[G0W0@r2SCAN + r2SCAN relaxation energies] zinc monoselenide, Si_i (remark: a lower state may be missing; a charge may not be stable; the host's gap may be too narrow; not converged with the cell's size; not checked against measurements): (+2/+1) CTL above the VBM = 1.67 eV, (+1/0) CTL above the VBM = 1.67 eV, (0/-1) CTL above the VBM = 2.64 eV
[scalar-relativistic Hartree-Fock] pair of neutral K and Ca atoms in vacuum, state: lowest found, energy reference: free atoms (remark: not checked against measurements): interatomic potential at 0.5 Å = 871.8 eV, interatomic potential at 0.6 Å = 535.4 eV, interatomic potential at 0.7 Å = 346.6 eV, interatomic potential at 0.8 Å = 221.0 eV, interatomic potential at 0.9 Å = 143.9 eV, interatomic potential at 1 Å = 100.3 eV
[r2SCAN+rVV10//rev-vdW-DF2] CH3I* → CH3* + I* on Ni/Si-terminated NiSi(111) (remark: not checked against measurements): reaction energy E_rxn, non-interacting separate adsorbates = -2.43 eV
[r2SCAN on r2SCAN+rVV10 geometries] bare RuAl(110), surface Al atom (bonded to 6 Ru and 3 Al, and to Cl of the adsorbate; level with the adsorbate-free surface's top heavy atom) beside reacted HCl (split into Cl (on Al and Ru) and H (on Ru)), coverage 1.00 per nm² (remark: other products may be lower): Al Bader charge (ground state) = 1.88 e, Bader charge on Al in the core-hole state, including the charge of the hole = 0.55 e
[HSE06 on r2SCAN geometries] amorphous form of InGaZnO4, O atom (bonded to 2 In, 1 Ga and 1 Zn at 1.86 to 2.27 Å), undefected host, quenched structure no. 1 (remark: such values missed their lab check; a learned potential made the glass): ¹⁷O C_Q = 1.81 MHz
[r2SCAN + dilute-defect thermodynamics with r2SCAN vibrations] ditantalum silicide (space group I4/mcm, #140), Ta_Si–Si_i defect pair, lowest-energy configuration found (remark: not checked against measurements): log₁₀ of the thermal-equilibrium defect concentration per lattice site at 400 °C at exact stoichiometry = -52.4, base-10 logarithm of the equilibrium number of defects per lattice site at 400 °C in off-stoichiometric material with 0.2 at.% excess silicon = -57.8, base-10 logarithm of the equilibrium number of defects per lattice site at 400 °C in off-stoichiometric material with 0.2 at.% excess tantalum = -45.0
[r2SCAN-D4/SMD//B3LYP-D4 with no outer waters] aqueous conversion of [Co(NO3)(OH)(H2O)4] (octahedral, quartet, ligand bound by 1 O) to [Co(NO3)(OH)(H2O)3] (octahedral, quartet, ligand bound by 2 O), balanced by liquid water; ligand, in any protonation state: nitrate (remark: not checked against measurements): standard Gibbs energy change (ΔG°, 25 °C) = -6.2 kJ mol⁻¹
[HSE06-D3(BJ)//r2SCAN+rVV10] a-HfO2 with an OH site density of 6.7 sites/nm², reaction OH* + AcOH → OAc* + H2O (AcOH = acetic acid), 1.19 nm² surface unit cell (remark: not checked against measurements; one patch of a glass that a learned potential made): reaction energy from the separated reactants to the adsorbed products = -1.14 eV, net reaction energy with reactants and products at infinite separation = -0.63 eV, byproduct desorption energy, E_des = 0.51 eV
[r2SCAN-D4//ωB97X-D3(BJ)] gas-phase dissociation SnMe2(OH) → SnMe2 + OH (remark: not checked against measurements): dissociation energy at 0 K = 2.93 eV
[CCSD(T)//ωB97X-D3(BJ)] gas-phase ligand-exchange reaction NbF5 + SiH2Cl2 → NbHF4 + SiHCl2F (remark: not checked against measurements): H(products) − H(reactants) at 298 K = 14.2 kJ mol⁻¹
[r2SCAN ΔSCF] alpha-quartz silicon(IV) oxide, (Ge_Si–V_O) defect complex, charge +2, atom: O with 3 Si at 1.77 to 1.82 Å, 1.8 Å from the defect (remark: such values missed their lab check; an unsure alignment): O 1s core-level shift (CLS) referenced to the ideal bulk crystal = 3.51 eV, O 1s initial-state CLS vs. defect-free bulk = 3.90 eV
[ωB97X-D3(BJ)] gas-phase Mo(CO)5 + CH3CH2I → Mo(C2H5)I(CO)5 oxidative addition transition state, along the singlet reaction coordinate: unsigned imaginary frequency ν_i = 397 cm^-1, Σq_Hirshfeld (atoms of reactant 1) = -0.05 e
[transition-state theory on r2SCAN-D4//PBE0-D3(BJ) with Lindemann falloff] the gas-phase reaction CH3CH2OH → C2H4 + H2O (remark: the same calculation in ωB97M-V missed its lab check on main-group rates): log10 of the pressure-dependent rate constant in s⁻¹ at 300 °C and 100 Pa of N2 = -9.7
[B2GP-PLYP-D3(BJ)//ωB97X-D3(BJ)] gas-phase dissociation Ta(NtBu)(NMe2)2 → Ta(NMe2)2 + NtBu (remark: not checked against measurements): dissociation energy at 0 K = 6.16 eV
[r2SCAN + Boltzmann transport with a constant mean free path] zirconium palladium antimonide ZrPdSb (space group Pnma, #62), relaxed using the r2SCAN functional, b the shortest axis and c the longest (remark: this method missed its lab check): weak-field ordinary Hall coefficient at 295 K with the magnetic field along the a axis = 11.5 ×10⁻¹⁰ m³/C, normal Hall coefficient at 295 K (low field along b, negative for n-type conduction) = 5.14 ×10⁻¹⁰ m³/C, ordinary Hall coefficient R_0 in the low-field limit (T = 295 K, H ∥ c, negative for electrons) = 6.70 ×10⁻¹⁰ m³/C, direction-averaged initial slope dρ_H/dB of the ordinary Hall resistivity at 295 K (negative if electron-like) = 7.76 ×10⁻¹⁰ m³/C
[DFT-r2SCAN] amorphous InGaZnO_x (In/Ga/Zn molar ratio 2/1/2), Ga atom (bonded to 4 O; to 5 O without the defect; 2.54 Å from the defect) at an O vacancy holding one H (charge -1; as H on metal; the missing O was bonded to 2 In, 1 Ga and 1 Zn; nearest metals Zn at 1.9 Å, In at 2.0 Å, In at 2.5 Å, Ga at 2.6 Å and Zn at 3.2 Å) (remark: not checked against measurements; a learned potential made the glass; metals trap two of the electrons, and in HSE06 such forms are almost never as stable as charge +1; without the cell's charged background, about 0.2 eV higher per unit of positive charge; with the core hole its sign may differ): Ga 1s binding energy shift without final-state effects, relative to the Ga average in the defect-free film = -0.12 eV, initial-state gallium 1s core-electron binding energy minus that of the same atom without the defect = 0.03 eV